PET-MAD-S 1.6 (machine-learned potential) predicts that neutral Ti on the Zn site (Ti$_{\mathrm{Zn}}$) in As$_{2}$Ti$_{6}$Zn [P31m, #157] (54-atom cell, from the pure elements) has a ΔE$_{f}$ of 0.85 eV.
HSE06 predicts that a neutral Ge monovacancy (V$_{\mathrm{Ge}}$) (5-fold site) in Ge$_{2}$O$_{8}$TiZr [Cm, #8] (36-atom cell) (remark: doubtful) has a calculated widest band gap in the vicinity of the Fermi level of 2.107 eV.
MACE-MPA-0 (machine-learned potential) predicts that SrAu3Ga4 [P4/mmm] has an average volume per atom of 21.5 Å³ per atom.
rVV10 predicts that a Sb-for-Si substitution (Sb$_{\mathrm{Si}}$) in akimotoite (magnesium metasilicate) [R$\bar{3}$, #148] (1 in 8) has a total magnetization of the cell of 0.999 Bohr magnetons and a largest local magnetic moment (spin contribution) of 0.254 Bohr magnetons.
PBEsol predicts that an Ir-for-vanadium substitution (Ir$_{\mathrm{V}}$) in rutile vanadium dioxide (1 in 8) has an electronic density of states near the Fermi level (within about 0.4 eV) of 0.495 states/eV per atom, a spin polarization around the Fermi energy of 63.04 %, a total magnetization of the cell of 5.631 Bohr magnetons and a largest local magnetic moment (spin contribution) of 0.793 Bohr magnetons.
PBEsol predicts that KHfBr3 [P63/mmc] has a calculated energy gap of 0.00 eV.
DSH predicts that Mg3HgSe3Te [Pm] has a calculated energy gap of 2.25 eV.
PBEsol+DMFT gives a neutral N vacancy (site 8 of 8) in Hf3Zr4TiN8 [Cm] (48-atom cell) a long-time d-shell moment in the paramagnet (maximum over sites) of 0.095 Bohr magnetons and a largest instantaneous d-shell moment m$_{inst}$ of 1.415 Bohr magnetons.
HSE06+D3(BJ) gives a P-for-Te substitution (P$_{\mathrm{Te}}$) (site 2 of 3) in Hf$_{2}$STe$_{3}$ [Pm, #6] (1 in 12) an energy of substitution of 1.05 eV.
PBEsol+D3(BJ) gives the (010) surface plane of Cd$_{4}$HgS$_{4}$Se [Imm2, #44] (8.3 Å film) an ionization energy of 5.54 eV.
r2SCAN predicts that an Al-for-Mo substitution (Al$_{\mathrm{Mo}}$) in scheelite-type strontium molybdate (1 in 4) has a total magnetization of the cell of 3 Bohr magnetons and a largest local magnetic moment (spin contribution) of 0.591 Bohr magnetons.
HSE06 gives the (110) surface plane of N$_{2}$OZr$_{2}$ [C2/m, #12] (11.7 Å film) a calculated energy gap of 2.74 eV.
PBEsol predicts that the (110) surface plane of barium holmium niobate [Fm$\bar{3}$m, #225] (5.9 Å film) has a largest local magnetic moment (spin contribution) of 3.777 Bohr magnetons.
HSE06 gives the (010) surface plane of O$_{4}$WY [C2/c, #15] (5.5 Å film) (remark: doubtful: the cell's symmetry or starting geometry may have kept it from a lower structure) a workfunction of 3.52 eV.
HSE12s gives the (110) surface of Pd2AuCu3 [P4/mmm] (8.6 Å film) (remark: doubtful: it includes the strain energy of another functional's geometry) a specific surface energy of 1.20 J m-2.
PBEsol predicts that the (11-20) surface of In4AlN3P2 [R3m] (3.7 Å film) has a calculated direct gap E$_{g}$,dir of 1.545 eV.
LDA predicts that a neutral O interstitial defect (O$_{\mathrm{i}}$) in Al$_{6}$Y [P4/nbm, #125] (28-atom cell) has an electronic density of states near the Fermi level (within about 0.4 eV) of 0.284 states/eV per atom.
r2SCAN+rVV10 predicts that a Mn-for-In substitution (Mn$_{\mathrm{In}}$) in thortveitite-type indium disilicate (1 in 6) has a total magnetization of the cell of 4 Bohr magnetons and a largest local magnetic moment (spin contribution) of 3.502 Bohr magnetons.
HSE06 predicts that the (001) surface of InGaTe3 [P21/c] (16.6 Å film) has a calculated energy gap of 1.46 eV.
HSE06 predicts that the (100) surface plane of Ir$_{5}$Ru$_{4}$V$_{4}$ [I4/m, #87] (14.5 Å film) has a workfunction of 4.64 eV.
PET-OMat-S (machine-learned potential) predicts that Mn3Si [Pmmn] has an incompressibility of 126 GPa.
PET-OMat-S (machine-learned potential) gives a neutral P-on-Ga antisite in GaAl3PAs3 [Pmm2] (32-atom cell, from the pure elements) a ΔE$_{f}$ of 2.36 eV.
LDA predicts that In$_{7}$PdSb$_{8}$ [Cm, #8] (close pair) (remark: doubtful: it includes the strain energy of another functional's geometry) has an E(pair) − E(isolated defects) of 0.025 eV.
rVV10 predicts that MoReS4 [Pm] has an E$_{f}$ of -0.70 eV/atom.
HSE06 gives Cr substituting for V in Rb2VAs2 [Ibam] (1 in 6) a calculated widest band gap in the vicinity of the Fermi level of 0.302 eV, a calculated HOMO-LUMO energy gap ΔE$_{HL}$ of 0.302 eV, a total magnetization of the cell of 7 Bohr magnetons and a largest local magnetic moment (spin contribution) of 3.163 Bohr magnetons.
r2SCAN+SOC predicts that the (10$\bar{1}$0) surface plane of Mo$_{3}$Nb$_{4}$V$_{2}$ [P$\bar{3}$m1, #164] (7.8 Å film) has a workfunction of 3.83 eV.
PBEsol+DMFT gives the (11$\bar{2}$0) surface plane of Ni$_{2}$RhTe$_{6}$ [P$\bar{3}$1m, #162] (6.7 Å film) a long-time d-shell moment in the paramagnet (maximum over sites) of 0.131 Bohr magnetons, a largest instantaneous d-shell moment m$_{inst}$ of 1.163 Bohr magnetons and an effective mass enhancement of 1.190.
r2SCAN gives the (110) surface plane of InRu$_{4}$Sc$_{5}$ [P4/mmm, #123] (6.8 Å film) a mean nearest-neighbour distance of 2.726 Å, a separation of the film's two opposite outermost atomic planes of 4.768 Å and a smallest interatomic separation of 2.615 Å.
HSEsol+SOC predicts that the (001) surface of LaIrGe [P213] (6.5 Å film) has a calculated energy gap of 0.00 eV. In the lab, bulk LaIrGe (tI12 (LaPtSi), I41md) shows a band gap of 0 eV (a metal, no gap).
HSE06 gives a neutral Ga monovacancy (V$_{\mathrm{Ga}}$) in barium gallate [Ama2, #40] (42-atom cell) a mean outward relaxation of the nearest neighbours around the defect of -0.031 Å and a largest displacement magnitude among host-lattice atoms of 1.341 Å.
r2SCAN predicts that As$_{2}$AuCs$_{4}$Cu [C2/m, #12] has a calculated widest band gap in the vicinity of the Fermi level of 1.128 eV and a calculated HOMO-LUMO energy gap ΔE$_{HL}$ of 1.128 eV.
HSE06 predicts that Ta$_{4}$W$_{5}$ [P$\bar{3}$m1, #164] (remark: doubtful: it includes the strain energy of another functional's geometry) has an E$_{f}$ of -0.11 eV/atom.